Calculated properties

According to r²SCAN + SOC, electron transport in orthorhombic cesium lead tribromide (Pnma) has a S at carrier concentration 1e+18 cm⁻³ and T = 300 K of -559 μV/K, a S at carrier concentration 1e+19 cm⁻³ and T = 300 K of -361 μV/K, a S at carrier concentration 1e+20 cm⁻³ and T = 300 K of -169 μV/K and a S at carrier concentration 1e+21 cm⁻³ and T = 300 K of -32 μV/K. At the HSE06 + SOC level, electron transport in Ca₃ZnO₄ (calcium zinc oxide) (Cmmm) shows a S at carrier concentration 1e+18 cm⁻³ and T = 300 K of -361 μV/K, a S at carrier concentration 1e+19 cm⁻³ and T = 300 K of -176 μV/K and a S at carrier concentration 1e+20 cm⁻³ and T = 300 K of -51 μV/K. At the r²SCAN + SOC level, electrons in BaSiN2 (Cmce) shows a S at carrier concentration 1e+18 cm⁻³ and T = 300 K of -622 μV/K, a S at carrier concentration 1e+19 cm⁻³ and T = 300 K of -425 μV/K, a S at carrier concentration 1e+20 cm⁻³ and T = 300 K of -237 μV/K and a S at carrier concentration 1e+21 cm⁻³ and T = 300 K of -92 μV/K. At the r²SCAN + SOC level, free holes in α-sodium trioxovanadate(V) (C2/c) (remark: The holes are so heavy that they may hop rather than move in bands, which the calculation assumes) shows a S at carrier concentration 1e+18 cm⁻³ and T = 300 K of 746 μV/K, a S at carrier concentration 1e+19 cm⁻³ and T = 300 K of 547 μV/K, a S at carrier concentration 1e+20 cm⁻³ and T = 300 K of 350 μV/K and a S at carrier concentration 1e+21 cm⁻³ and T = 300 K of 160 μV/K. According to HSE06 + SOC, free holes in ordered Mg₀.₅Cd₀.₅Te₀.₂₅Se₀.₇₅ (C2) has a S at carrier concentration 1e+18 cm⁻³ and T = 300 K of 522 μV/K, a S at carrier concentration 1e+19 cm⁻³ and T = 300 K of 330 μV/K, a S at carrier concentration 1e+20 cm⁻³ and T = 300 K of 164 μV/K and a S at carrier concentration 1e+21 cm⁻³ and T = 300 K of 58 μV/K. According to HSE06 + SOC, electron transport in α-BaZr(PO₄)₂ (C2/m) has a S at carrier concentration 1e+18 cm⁻³ and T = 300 K of -679 μV/K, a S at carrier concentration 1e+19 cm⁻³ and T = 300 K of -481 μV/K, a S at carrier concentration 1e+20 cm⁻³ and T = 300 K of -287 μV/K and a S at carrier concentration 1e+21 cm⁻³ and T = 300 K of -108 μV/K. According to r²SCAN + SOC, free holes in potassium tetraperoxoniobate(V) (I4̄2m) (remark: The holes are so heavy that they may hop rather than move in bands, which the calculation assumes) has a S at carrier concentration 1e+18 cm⁻³ and T = 300 K of 736 μV/K, a S at carrier concentration 1e+19 cm⁻³ and T = 300 K of 538 μV/K, a S at carrier concentration 1e+20 cm⁻³ and T = 300 K of 341 μV/K and a S at carrier concentration 1e+21 cm⁻³ and T = 300 K of 150 μV/K. According to r²SCAN + SOC, electron transport in hafnium trisulphide (Cmcm) has a S at carrier concentration 1e+18 cm⁻³ and T = 300 K of -505 μV/K, a S at carrier concentration 1e+19 cm⁻³ and T = 300 K of -309 μV/K, a S at carrier concentration 1e+20 cm⁻³ and T = 300 K of -130 μV/K and a S at carrier concentration 1e+21 cm⁻³ and T = 300 K of -49 μV/K.